Relaxed structures from a DFT study of Al on Ga's site at the Ga core of the 90° Shockley partial in GaAs (F-43m)

They can include metastable forms and reference structures, such as a clean host or a free molecule. Learned potentials proposed many of the starting structures, and made any amorphous part.

The defect in the dipole's cell (AlAs288Ga287), relaxed in r2SCAN:
576
Lattice="19.6274 -19.6999 0.0151 21.968 19.6999 -0.0305 0 0 16.0337" pbc="T T T"
Ga 22.723 -15.998 0.009
As 15.68 -13.529 0.01
As 22.624 -13.54 0.007
Ga 18.003 -12.709 0.011
As 10.981 -10.249 0.021
As 17.97 -10.249 0.008
Ga 20.291 -9.434 0.006
As 20.326 -6.975 0.006
As 27.201 -6.992 0
Ga 22.643 -6.153 0.003
Ga 29.504 -6.203 0.019
Ga 8.595 -6.114 0.016
Ga 15.705 -6.138 0
As 8.502 -3.659 0.014
As 22.765 -3.692 0.001
As 29.561 -3.745 0.013
Ga 3.809 -2.864 0.014
Ga 18.193 -2.867 0.001
Ga 25.084 -2.863 -0.007
As 18.537 -0.423 0.001
Ga 1.103 0.416 0.021
Ga 7.9 0.396 0.049
As 35.445 2.828 0.004
As 21.143 2.871 -0.003
As 14.359 3 -0.009
Ga 16.642 3.75 0.001
Ga 23.473 3.709 -0.006
Ga 37.757 3.713 -0.012
As 30.602 6.108 0.031
As 16.711 6.185 0.006
As 23.583 6.164 -0.002
Ga 19.004 6.99 -0.001
Ga 25.912 6.978 0.002
Ga 32.939 6.962 0
As 12.133 9.408 -0.013
As 19.023 9.437 0.003
As 25.947 9.439 -0.001
Ga 14.429 10.203 0.026
Ga 21.32 10.265 -0.006
Ga 28.273 10.264 0.01
As 21.28 12.72 -0.009
As 28.246 12.727 -0.006
Ga 16.686 13.463 -0.009
Ga 23.582 13.544 -0.012
As 23.471 15.999 -0.022
Ga 18.847 16.799 -0.02
As 3.444 -0.415 0.077
Ga 30.587 3.622 0.085
As 14.403 12.642 0.069
Ga 31.871 -3.017 0.216
Ga 13.889 0.617 0.271
As 32.428 -0.627 0.724
Ga 11.647 0.605 1.313
As 34.721 -0.616 1.742
Ga 12.18 -6.049 1.944
As 12.243 -3.567 1.853
As 28.791 -0.475 1.949
Ga 24.328 0.427 1.933
As 10.971 2.928 1.897
Ga 8.703 7.008 1.946
As 16.981 -16.815 2.011
Ga 19.287 -15.984 2.015
As 19.171 -13.532 2.012
As 26.046 -13.508 1.987
Ga 14.473 -12.741 2.016
Ga 21.478 -12.715 2.009
As 14.468 -10.259 2.009
As 21.441 -10.26 2.007
As 28.306 -10.26 1.989
Ga 30.615 -9.511 2.002
Ga 9.818 -9.385 2.03
Ga 16.803 -9.431 2.014
Ga 23.743 -9.435 2.006
As 30.605 -7.083 2.008
As 16.842 -6.963 2.019
As 23.77 -6.982 2.005
As 9.829 -6.894 2.016
Ga 19.179 -6.152 2.012
Ga 26.074 -6.176 2.001
As 5.024 -3.668 2.026
As 19.308 -3.691 2.017
As 26.167 -3.718 1.998
Ga 35.104 -3.035 2.008
Ga 21.645 -2.857 2.002
Ga 28.47 -2.933 2.013
Ga 14.687 -2.808 1.979
As 21.975 -0.409 1.985
Ga 17.503 0.411 2.032
Ga 39.27 0.432 1.971
As 4.237 2.87 1.998
As 17.718 2.869 2.005
As 24.638 2.874 1.987
Ga 34.155 3.577 2.008
Ga 20.02 3.699 2.004
Ga 27.009 3.672 1.998
Ga 6.492 3.751 1.958
Ga 13.213 3.818 1.97
As 27.089 6.141 2
As 34.102 6.077 1.995
As 13.271 6.237 2.002
As 20.129 6.154 2.003
Ga 29.437 6.947 2.041
Ga 15.575 6.983 2.011
Ga 22.436 6.988 2.003
As 15.581 9.419 2.026
As 22.472 9.446 2.001
As 29.463 9.434 2.014
Ga 17.87 10.24 2.008
Ga 24.786 10.273 2.001
As 17.83 12.687 2.007
As 24.76 12.733 1.995
Ga 20.115 13.524 1.996
Ga 27.079 13.571 2.001
As 20.003 15.977 1.984
Ga 22.283 16.817 1.98
As 21.954 19.273 1.985
Ga 32.889 -6.304 2.115
Ga 7.346 -2.79 2.062
As 15.213 -0.398 2.061
Ga 4.647 0.422 2.064
As 31.708 2.774 2.138
As 32.853 -3.873 2.24
As 7.031 -0.338 2.199
Ga 31.034 0.398 2.454
As 11.759 -0.362 3.639
Ga 11.192 -2.75 3.914
As 38.072 -0.429 3.914
Ga 27.647 0.407 3.903
Ga 35.69 0.416 3.88
Ga 9.858 3.799 3.925
As 9.846 6.231 3.942
As 20.439 -16.824 4.017
Ga 22.732 -15.996 4.02
As 15.677 -13.541 4.015
As 22.619 -13.545 4.014
Ga 18.001 -12.717 4.014
Ga 24.91 -12.724 4.007
As 10.982 -10.259 4.026
As 17.973 -10.259 4.013
As 24.865 -10.277 4.008
Ga 27.16 -9.48 3.998
Ga 13.306 -9.385 4.005
Ga 20.292 -9.441 4.011
As 20.329 -6.983 4.01
As 27.158 -7.046 4.006
As 13.325 -6.896 3.983
Ga 29.467 -6.336 4.012
Ga 22.642 -6.154 4.007
Ga 15.683 -6.108 4.021
Ga 8.674 -5.999 4.027
As 29.46 -3.92 4.001
As 36.235 -3.768 4.032
As 22.762 -3.698 4.003
As 15.78 -3.642 4.03
As 8.7 -3.491 4.03
Ga 3.784 -2.877 4.018
Ga 25.075 -2.876 3.999
Ga 18.163 -2.848 4.018
As 3.441 -0.422 4.016
As 25.349 -0.422 3.973
Ga 1.125 0.421 3.994
Ga 14.058 0.395 4.049
Ga 20.875 0.421 4.023
As 28.149 2.83 4.025
As 14.286 2.869 3.957
As 21.156 2.872 4.004
As 35.415 2.859 3.996
As 7.574 2.997 3.988
Ga 16.581 3.682 4.002
Ga 23.487 3.704 3.996
Ga 37.754 3.701 3.978
As 16.682 6.137 4.012
As 23.597 6.166 4.001
Ga 32.941 6.948 4.008
Ga 12.136 7.015 4.004
Ga 18.98 6.961 4.006
Ga 25.926 6.99 4.002
As 12.128 9.442 4.01
As 19.011 9.413 4.007
As 25.97 9.46 4.001
Ga 14.438 10.192 4.038
Ga 21.307 10.251 4.005
Ga 28.301 10.304 4.01
As 21.271 12.706 4
As 28.307 12.788 3.999
Ga 16.687 13.481 4.019
Ga 23.572 13.533 3.996
As 23.454 15.987 3.986
Ga 18.849 16.818 3.98
As 18.527 -0.406 4.075
Ga 30.57 3.614 4.133
As 30.597 6.1 4.073
As 14.421 12.622 4.079
Ga 31.668 -3.044 4.243
Ga 8.07 0.608 4.286
As 31.154 -0.639 4.771
Ga 10.308 0.598 5.329
As 28.851 -0.622 5.763
As 34.775 -0.48 5.928
Ga 39.248 0.42 5.928
As 10.941 2.921 5.906
As 16.959 -16.824 6.016
Ga 19.272 -15.996 6.02
As 19.161 -13.541 6.021
As 26.044 -13.506 6.024
Ga 14.51 -12.699 6.019
Ga 21.47 -12.724 6.02
As 21.432 -10.268 6.018
As 28.308 -10.262 6.002
As 14.486 -10.232 6.006
Ga 30.609 -9.486 6.03
Ga 9.818 -9.39 6.03
Ga 16.818 -9.422 6.015
Ga 23.734 -9.445 6.01
As 30.603 -7.056 6.039
As 16.856 -6.963 6.01
As 23.756 -6.995 6.013
As 9.829 -6.899 6.028
Ga 19.19 -6.152 6.013
Ga 26.06 -6.205 6.012
Ga 12.176 -6.05 6.008
As 26.127 -3.758 6.011
As 4.998 -3.699 6.014
As 19.319 -3.696 6.009
As 12.23 -3.564 6.006
Ga 28.425 -3.027 5.986
Ga 21.654 -2.864 6.01
Ga 35.077 -2.944 6.018
Ga 7.305 -2.81 6.013
As 21.991 -0.417 6.018
Ga 24.308 0.439 5.998
As 4.233 2.876 6.013
As 17.697 2.865 6.012
As 24.621 2.884 6.009
Ga 13.232 3.711 5.97
Ga 20.014 3.687 6.005
Ga 26.977 3.701 6.002
Ga 34.235 3.693 6.038
Ga 6.498 3.754 6.018
As 20.124 6.147 6.01
As 13.257 6.16 5.991
As 27.078 6.162 6.014
As 34.155 6.156 6.011
Ga 8.708 6.999 5.963
Ga 15.554 6.956 6.018
Ga 22.434 6.977 6.005
Ga 29.421 6.976 6.049
As 15.574 9.399 6.039
As 22.469 9.435 6.007
As 29.457 9.452 6.022
Ga 17.867 10.219 6.012
Ga 24.783 10.258 6.005
As 17.838 12.666 6.011
As 24.75 12.717 5.999
Ga 20.115 13.529 6.002
Ga 27.066 13.548 5.997
As 20.003 15.987 5.989
Ga 22.286 16.826 5.989
As 21.972 19.286 5.964
Ga 32.897 -6.293 6.093
Ga 14.642 -2.78 6.057
As 6.749 -0.401 6.09
Ga 4.468 0.413 6.054
Ga 17.329 0.419 6.072
As 32.866 -3.858 6.173
As 14.936 -0.331 6.198
As 31.908 2.826 6.152
Ga 32.55 0.444 6.46
As 10.195 -0.388 7.638
Ga 10.814 -2.774 7.913
As 25.508 -0.421 7.939
Ga 27.9 0.419 7.898
Ga 35.929 0.392 7.883
Ga 9.87 3.769 7.924
As 20.43 -16.825 8.026
Ga 22.722 -15.997 8.026
As 15.68 -13.529 8.027
As 22.623 -13.54 8.023
Ga 18.003 -12.709 8.028
Ga 24.906 -12.681 8.016
As 10.981 -10.249 8.038
As 17.97 -10.249 8.025
As 24.878 -10.237 8.016
Ga 13.316 -9.413 8.015
Ga 20.291 -9.434 8.023
Ga 27.183 -9.441 8.006
As 20.326 -6.975 8.023
As 27.201 -6.992 8.017
As 13.356 -6.94 7.991
Ga 22.643 -6.153 8.02
Ga 29.504 -6.203 8.036
Ga 8.595 -6.114 8.034
Ga 15.705 -6.138 8.017
As 36.226 -3.795 8.005
As 8.502 -3.658 8.033
As 15.834 -3.683 8.012
As 22.765 -3.692 8.018
As 29.561 -3.745 8.03
Ga 3.808 -2.865 8.03
Ga 18.193 -2.867 8.018
Ga 25.084 -2.863 8.01
As 18.539 -0.424 8.017
As 38.224 -0.436 7.965
Ga 1.102 0.415 8.037
Ga 20.858 0.422 8.001
As 35.445 2.828 8.02
As 7.627 2.877 7.998
As 21.143 2.871 8.013
As 28.186 2.858 7.983
As 14.361 3 8.008
Ga 23.473 3.709 8.011
Ga 37.757 3.713 8.005
Ga 16.643 3.75 8.017
As 30.602 6.108 8.048
As 9.84 6.203 7.962
As 16.711 6.185 8.023
As 23.583 6.164 8.015
Ga 12.138 6.976 7.992
Ga 19.004 6.991 8.015
Ga 25.912 6.978 8.019
Ga 32.939 6.962 8.017
As 12.133 9.408 8.004
As 19.023 9.437 8.02
As 25.947 9.439 8.015
Ga 14.428 10.202 8.043
Ga 21.319 10.265 8.011
Ga 28.273 10.264 8.027
As 21.279 12.72 8.007
As 28.246 12.727 8.011
Ga 16.686 13.463 8.008
Ga 23.582 13.544 8.004
As 23.471 15.999 7.994
Ga 18.847 16.799 7.997
As 3.443 -0.415 8.092
Ga 7.903 0.395 8.074
Ga 30.587 3.623 8.102
As 14.403 12.642 8.085
Ga 31.871 -3.017 8.232
Ga 13.894 0.618 8.285
As 32.428 -0.627 8.741
Ga 11.647 0.612 9.311
As 34.721 -0.616 9.759
As 12.242 -3.566 9.869
Ga 24.329 0.427 9.95
As 10.97 2.931 9.909
As 16.981 -16.815 10.028
Ga 19.287 -15.985 10.032
As 19.171 -13.532 10.029
As 26.045 -13.508 10.004
Ga 14.473 -12.741 10.033
Ga 21.478 -12.715 10.026
As 14.468 -10.259 10.026
As 21.44 -10.26 10.024
As 28.306 -10.261 10.006
Ga 30.615 -9.511 10.018
Ga 9.818 -9.385 10.046
Ga 16.803 -9.431 10.031
Ga 23.742 -9.434 10.024
As 30.605 -7.083 10.025
As 16.842 -6.963 10.036
As 23.77 -6.982 10.022
As 9.829 -6.894 10.033
Ga 19.179 -6.152 10.029
Ga 26.074 -6.176 10.018
Ga 12.179 -6.047 9.96
As 5.022 -3.669 10.042
As 19.308 -3.691 10.034
As 26.167 -3.718 10.015
Ga 35.104 -3.035 10.025
Ga 21.645 -2.857 10.019
Ga 28.47 -2.933 10.03
Ga 14.686 -2.808 9.995
As 28.791 -0.475 9.966
As 21.975 -0.409 10.002
Ga 17.506 0.412 10.047
Ga 39.27 0.432 9.988
As 4.237 2.871 10.014
As 17.718 2.869 10.021
As 24.638 2.874 10.004
Ga 34.156 3.577 10.025
Ga 20.02 3.699 10.021
Ga 27.01 3.672 10.015
Ga 6.492 3.752 9.978
Ga 13.213 3.819 9.986
As 27.089 6.141 10.017
As 34.102 6.077 10.012
As 13.271 6.237 10.018
As 20.129 6.154 10.02
Ga 8.704 7.006 9.963
Ga 15.575 6.983 10.027
Ga 22.436 6.988 10.019
As 15.581 9.419 10.043
As 22.472 9.446 10.018
As 29.463 9.434 10.031
Ga 17.87 10.24 10.025
Ga 24.786 10.273 10.018
As 17.83 12.687 10.024
As 24.76 12.733 10.012
Ga 20.115 13.523 10.013
Ga 27.078 13.571 10.018
As 20.003 15.977 10
Ga 22.283 16.817 9.997
As 21.955 19.273 10.002
Ga 32.889 -6.305 10.132
Ga 7.342 -2.789 10.078
As 15.218 -0.399 10.074
Ga 4.644 0.422 10.08
Ga 29.437 6.948 10.058
As 7.023 -0.338 10.216
As 31.708 2.774 10.155
As 32.853 -3.873 10.256
Ga 31.034 0.398 10.471
As 11.759 -0.358 11.643
Ga 11.191 -2.748 11.928
As 38.073 -0.429 11.931
Ga 27.646 0.407 11.92
Ga 35.691 0.416 11.897
Ga 9.847 3.792 11.936
As 20.439 -16.824 12.034
Ga 22.732 -15.997 12.037
As 15.677 -13.541 12.032
As 22.619 -13.546 12.031
Ga 18.001 -12.717 12.031
Ga 24.91 -12.724 12.023
As 10.982 -10.259 12.043
As 17.973 -10.259 12.03
As 24.866 -10.277 12.024
Ga 27.161 -9.481 12.015
Ga 13.306 -9.385 12.022
Ga 20.292 -9.441 12.028
As 20.329 -6.983 12.027
As 27.158 -7.047 12.023
As 13.325 -6.896 12
Ga 29.467 -6.336 12.029
Ga 22.642 -6.154 12.024
Ga 15.682 -6.107 12.038
Ga 8.673 -5.997 12.043
As 29.46 -3.92 12.018
As 36.235 -3.768 12.049
As 22.762 -3.698 12.02
As 15.78 -3.641 12.047
As 8.698 -3.49 12.046
Ga 3.783 -2.876 12.035
Ga 25.075 -2.876 12.016
Ga 18.163 -2.848 12.035
As 3.441 -0.422 12.034
As 25.348 -0.422 11.991
Ga 1.125 0.421 12.012
Ga 20.874 0.421 12.04
As 28.149 2.83 12.042
As 14.286 2.868 11.974
As 21.156 2.872 12.021
As 35.415 2.859 12.013
As 7.569 2.981 12.001
Ga 16.58 3.683 12.019
Ga 23.487 3.704 12.013
Ga 37.754 3.701 11.995
As 16.682 6.138 12.029
As 9.847 6.226 11.959
As 23.597 6.166 12.018
Ga 32.941 6.948 12.025
Ga 12.136 7.014 12.019
Ga 18.981 6.961 12.023
Ga 25.926 6.99 12.019
As 12.128 9.441 12.026
As 19.011 9.413 12.024
As 25.97 9.46 12.018
Ga 21.308 10.251 12.022
Ga 28.301 10.304 12.027
As 21.27 12.706 12.017
As 28.306 12.788 12.016
Ga 16.687 13.481 12.036
Ga 23.572 13.533 12.013
As 23.454 15.987 12.003
Ga 18.849 16.818 11.997
As 18.526 -0.405 12.093
Ga 14.061 0.392 12.06
Ga 30.57 3.614 12.15
As 30.597 6.1 12.09
Ga 14.437 10.192 12.055
As 14.421 12.621 12.096
Ga 31.668 -3.045 12.26
Ga 8.113 0.587 12.285
As 31.154 -0.639 12.788
Al 10.368 0.598 13.381
As 28.851 -0.623 13.779
As 34.775 -0.48 13.944
Ga 39.248 0.42 13.945
As 10.943 2.931 13.925
As 16.959 -16.824 14.033
Ga 19.272 -15.996 14.037
As 19.161 -13.541 14.038
As 26.044 -13.508 14.04
Ga 14.51 -12.699 14.036
Ga 21.47 -12.724 14.036
As 21.432 -10.268 14.035
As 28.309 -10.263 14.019
As 14.486 -10.232 14.023
Ga 30.609 -9.487 14.047
Ga 9.818 -9.39 14.047
Ga 16.818 -9.422 14.032
Ga 23.734 -9.445 14.027
As 16.856 -6.963 14.027
As 23.756 -6.995 14.03
As 9.828 -6.899 14.044
Ga 19.19 -6.152 14.03
Ga 26.06 -6.205 14.028
Ga 12.176 -6.051 14.024
As 26.127 -3.758 14.028
As 4.998 -3.698 14.031
As 19.319 -3.696 14.026
As 12.23 -3.564 14.02
Ga 28.425 -3.027 14.003
Ga 21.654 -2.864 14.026
Ga 35.077 -2.944 14.035
Ga 7.303 -2.804 14.03
As 21.99 -0.417 14.035
Ga 24.307 0.439 14.015
As 4.234 2.875 14.029
As 17.696 2.865 14.029
As 24.621 2.884 14.026
Ga 13.236 3.718 13.987
Ga 20.013 3.687 14.022
Ga 26.977 3.701 14.019
Ga 6.5 3.751 14.028
As 20.123 6.147 14.026
As 13.259 6.165 14.008
As 27.078 6.162 14.031
As 34.155 6.155 14.028
Ga 8.709 6.997 13.979
Ga 15.557 6.959 14.035
Ga 22.434 6.977 14.021
As 22.469 9.435 14.023
As 29.457 9.452 14.039
Ga 17.868 10.22 14.029
Ga 24.783 10.258 14.022
As 17.838 12.667 14.027
As 24.751 12.717 14.016
Ga 20.115 13.529 14.019
Ga 27.066 13.549 14.013
As 20.004 15.987 14.006
Ga 22.286 16.826 14.006
As 21.973 19.286 13.982
As 30.603 -7.056 14.056
Ga 32.898 -6.293 14.11
Ga 14.642 -2.78 14.073
As 6.753 -0.396 14.096
Ga 4.472 0.411 14.072
Ga 17.327 0.42 14.089
Ga 34.235 3.693 14.055
Ga 29.421 6.976 14.066
As 15.575 9.4 14.056
As 32.866 -3.858 14.19
As 14.933 -0.33 14.214
As 31.908 2.826 14.169
Ga 32.55 0.443 14.477
As 10.2 -0.394 15.668
Ga 10.816 -2.784 15.931
Ga 27.9 0.419 15.915
Ga 35.928 0.392 15.9
Ga 9.871 3.771 15.948
As 20.431 -16.825 16.043
Ga 24.907 -12.682 16.032
As 24.879 -10.238 16.033
Ga 13.315 -9.413 16.032
Ga 27.183 -9.441 16.022
As 13.356 -6.941 16.007
As 36.226 -3.795 16.022
As 15.833 -3.683 16.029
As 25.508 -0.421 15.956
As 38.224 -0.436 15.982
Ga 20.856 0.422 16.018
As 7.628 2.878 16.012
As 28.186 2.858 16
As 9.841 6.204 15.979
Ga 12.139 6.977 16.01
